{"formula": "SrCaAu4", "sg": "Immm, #71", "xc": "DFT-r2SCAN", "volume per atom [Å³ per atom]": 24}
{"formula": "C5H3NO5", "sg": "C2/c, #15", "xc": "r2SCAN+rVV10", "volume per atom [Å³ per atom]": 10}
{"formula": "PuBr2Cl5", "sg": "C2/m, #12", "xc": "r2SCAN+rVV10", "volume per atom [Å³ per atom]": 33}
{"formula": "Li4IrTcO6", "sg": "C2, #5", "xc": "DFT-r2SCAN", "volume per atom [Å³ per atom]": 9}
{"formula": "RbBa2PuO6", "sg": "P2_1/c, #14", "xc": "DFT-r2SCAN", "volume per atom [Å³ per atom]": 19}
{"formula": "AgTe2Se", "sg": "R3m, #160", "xc": "r2SCAN+rVV10", "volume per atom [Å³ per atom]": 25}
{"formula": "Ba2AuGa4Al3", "sg": "P-4m2, #115", "xc": "DFT-r2SCAN", "volume per atom [Å³ per atom]": 23}
{"formula": "YCoGe3", "sg": "Cmmm, #65", "xc": "DFT-r2SCAN", "volume per atom [Å³ per atom]": 18}
{"formula": "CeNiRhAs2", "sg": "P4/nmm", "xc": "DFT-r2SCAN", "volume per atom [Å³ per atom]": 18}
{"formula": "Mn8Co", "sg": "I4/mmm, #139", "xc": "DFT-r2SCAN", "volume per atom [Å³ per atom]": 14}
{"formula": "Ca2IrPd3Ga4", "sg": "P-4m2, #115", "xc": "DFT-r2SCAN", "volume per atom [Å³ per atom]": 19}
{"formula": "RhPt7B3", "sg": "Cm, #8", "xc": "DFT-r2SCAN", "volume per atom [Å³ per atom]": 13}